Q: What does DFT-r2SCAN give for BiAg₂TeO₆ (space group No. 148)?
A: The nearest neighbours (Te–O) is 1.94 Å, the nearest neighbours (Ag–O) is 2.27 Å and the nearest neighbours (Bi–O) is 2.29 Å.

Q: What does DFT-r2SCAN give for Ni₄As₃Se₅ (space group No. 146)?
A: The nearest neighbours (Ni–As) is 2.41 Å, the nearest neighbours (Se–Se) is 2.42 Å and the nearest neighbours (As–Se) is 2.44 Å.

Q: What does r2SCAN+rVV10 give for the barium zinc manganese selenide BaZnMnSe₃ (space group No. 63)?
A: The nearest neighbours (Zn–Se) is 2.42 Å, the nearest neighbours (Mn–Se) is 2.74 Å and the nearest neighbours (Ba–Se) is 3.28 Å.

Task: estimate the DFT-r2SCAN result for Ce6Mg23Sn (space group Fm-3m).
Answer: nearest neighbours (Mg–Mg) 2.99 Å and nearest neighbours (Ce–Sn) 3.17 Å